Computed values

When In2SSe2 (Cm) is calculated with SevenNet-0 (machine-learned potential), the formation energy is -0.53 eV per atom.

When CaZrTeO6 (P312) is calculated with PBEsol (remark: doubtful), the hole mass (harmonic mean over directions) is 8.636 m_e.

When KInO2 (P63/mmc) is calculated with SevenNet-0 (machine-learned potential), the bulk modulus is 84 GPa.

When Si4GeSn3 (Cmm2) (biaxial ε∥ = +1.5%, (001) plane) is calculated with r2SCAN, the longest distance from Si to its first shell of neighbours is 2.603 Å and the strain normal to the (001) plane is -1.216 %.

When GaAlPAs (R3m) ([0001] axis strained uniaxially by -2%) is calculated with HSE06, the calculated smallest direct gap is 1.951 eV, the energy relative to the unstrained cell is 4.326 meV/atom and the uniaxial stress, positive in tension is -2.986 GPa.

When TiAlC2 (P4/mmm) (at the lattice parameters of HfAlC2) is calculated with PBEsol, the resistivity times mean free path, ρλ (in the basal plane) is 9.554 10⁻¹⁶ Ω m² and the resistivity times mean free path, ρλ (along c) is 7.419 10⁻¹⁶ Ω m².

When BaK2HfSe3S (P1) is calculated with MACE-MPA-0 (machine-learned potential), the lowest optical phonon at the zone centre (negative if imaginary) is 34.45 cm⁻¹.

When V2Sn (I4/mmm) is calculated with r2SCAN, the density is 7.774 g/cm³, the mean distance to the nearest neighbour is 2.644 Å, the lattice constant a is 3.257 Å, the lattice constant c is 8.881 Å and the mean distance from the Sn site to its 14 nearest neighbours is 2.948 Å.